Simulation summary

Calculations on hexagonal Ge3Sn3P8 (No. 174) with PET-MAD-S 1.6 (machine-learned potential) yield a bulk modulus of 38 GPa.
Calculations on rhombohedral Sn2GeSi (No. 160) with GGA-PBE yield a bulk modulus of 50 GPa.